Simulation summary

DFT-HSE06 predicts that Zn_i diffusion in α-quartz SiO2 (q=+2) (remark: this method missed its lab check) has an energy barrier to migration along [0 0 1] of 0.11 eV. DFT-HSE06 gives diffusion of In-site Ca via In vacancies in bixbyite In2O3 (q=-4) (remark: The guest and the vacancy have formal charges of one sign, so they may repel, and be kept together only by the definition; this method missed its lab check) a three-dimensional diffusion barrier of 2.17 eV. DFT-HSE06 predicts that Cl migration by the vacancy mechanism in CaF2 in Fm-3m (fluorite-type, on F's site, paired with a vacancy of F, charge +1) has a three-dimensional migration energy of 0.46 eV and a highest saddle-point energy for solute jumps of 0.19 eV. DFT-r2SCAN gives diffusion of Ti-site Al via Ti vacancies in rocksalt TiN (remark: The lowest form has the vacancy as far from the guest as the definition allows, so they may repel, and be kept together only by the definition) a three-dimensional migration energy of 3.80 eV and a highest saddle-point energy for solute jumps of 2.44 eV. RPA+ on r2SCAN's orbitals gives S_i diffusion in zincblende BN (q=0) (remark: this method missed its lab check) a three-dimensional diffusion barrier of 4.74 eV. CCSD(T) embedded in RPA+ predicts that Mg migration by the interstitial mechanism in InGaZnO4 (ordered crystalline, charge +2) (remark: this method missed its lab check) has an energy barrier to migration along [0 1 0] of 0.84 eV. DFT-HSE06 gives Si_i diffusion in bulk 2H-WS2 (q=+2) (remark: r2SCAN's barrier changed by -0.11 eV from the smaller supercell to the larger, so it may not be converged in the cell's size) an E_mig within the (0 0 1) plane of 1.30 eV. RPA+ on r2SCAN's orbitals predicts that In_i diffusion in corundum Al2O3 (q=+1) (remark: this method missed its lab check) has an energy barrier to migration along [0 0 1] of 1.67 eV. r2SCAN on a learned potential's paths gives Bi vacancy hopping in Bi2O2Te in I4/mmm (ion charge: 3, path: the easiest) an activation energy for migration of 2.39 eV. DFT-r2SCAN predicts that Co_i diffusion in bulk 2H-WSe2 (q=0, unpaired electrons: 1) (remark: At the lowest form or the saddle a carrier is only weakly bound, and spreads over much of the supercell; this method missed its lab check) has an E_mig (within the (0 0 1) plane) of 1.01 eV. r2SCAN on a learned potential's paths predicts that Ag vacancy hopping in Pd2Ag5Al in Pbam (path: the easiest) has an activation energy for migration of 0.33 eV. HSE06 on a learned potential's paths predicts that Bi vacancy hopping in rhombohedral Bi2Se3 in R-3m (ion charge: 3, path: the easiest) has an activation energy for migration of 1.34 eV.